A surface W atom (bonded to 10 W, and to Cl and Sn of the adsorbate; 0.1 Å above the adsorbate-free surface's top heavy atom; one of 2 alike) beside reacted SnCl4 (split into Sn (on W) and 4 × Cl (on W)) on clean (110) surface of tungsten (adsorbed at a surface density of 0.88 × 10¹⁴ per cm²) was studied in r2SCAN+rVV10 (remark: other products may be lower), where its min. W-W bond distance equals 2.66 Å, its maximum W–W bond length equals 3.27 Å, its bond length between surface W and adsorbate Cl equals 2.65 Å and its bond length between surface W and adsorbate Sn equals 2.83 Å.